DFT results

| crystal | space group | case | functional | remark | result |
|---|---|---|---|---|---|
| PbO | - | sheet, +2% uniaxial strain along a shortest lattice vector, other dimensions held | rev-vdW-DF2 | without LO-TO splitting | highest Γ-point phonon frequency 491 cm^-1 |
| ordered WSe1.25Te0.75 | Cm | biaxial ε∥ = +0.8%, (100) plane | PBE+D3(BJ) | - | E_strain 1.713 meV/atom; average of the two in-plane principal stresses (tension taken as positive) 1.575 GPa |